freestanding (101)-oriented ZrO$_2$ thin film 12 cation layers thick, cut from the ferroelectric orthorhombic Pca2_1 phase, polarization along c, 1 F⁻ adsorbed on the positive surface and 1 O replaced by F on the negative surface per 37 Å² cell / r²SCAN+rVV10 (remark: not checked against measurements) / mean bond length of F bound to 2 cations (at the polarization's positive face): 2.25 Å / mean Bader charge of F bound to 2 cations (at the polarization's positive face): -0.78 e / mean bond length of O bound to 2 cations (at the polarization's positive face): 2.03 Å / mean Bader charge of O bound to 2 cations (at the polarization's positive face): -1.27 e / mean bond length of O bound to 3 cations (at the polarization's positive face): 2.17 Å / mean Bader charge of O bound to 3 cations (at the polarization's positive face): -1.32 e
free-standing (101) slab of tetragonal (P42/nmc) HfO$_2$ with 2 cation layers, indices w.r.t. 3.6×3.6×5.2 Å cell, O swapped for 2 F on both sides, 4× per side per 45 Å² / r²SCAN+rVV10 (remark: not checked against measurements; the film left that phase as it relaxed, and what it became depends on the search; the phase may yet survive in DFT) / mean bond length of F bound to 2 cations (inside the film): 2.18 Å / mean Bader charge of F bound to 2 cations (inside the film): -0.79 e / mean bond length of F bound to 4 cations (inside the film): 2.37 Å / mean Bader charge of F bound to 4 cations (inside the film): -0.80 e